{"compound": "Pt", "space_group": "No. 225", "system": "step running along the [011] direction on the (100) facet, obtained from the unreconstructed stepped (11 -1 1) surface with single-layer steps and 15.2 Å terraces", "method": "LDA on rescaled PBEsol geometries", "remark": "rough, as it depends on the slab's thickness; such dipoles came out smaller than the few measured ones", "step dipole moment per period (positive if it lowers the work function) [D]": 0.062}
{"compound": "Ni", "space_group": "No. 225", "system": "{100}-microfaceted close-packed step (A step) on the (111) surface, obtained from the unreconstructed stepped (112) surface with single-layer steps and 5.7 Å terraces", "method": "RPBE on rescaled PBEsol geometries", "remark": "such dipoles came out smaller than the few measured ones", "step dipole moment per period (positive if it lowers the work function) [D]": 0.115}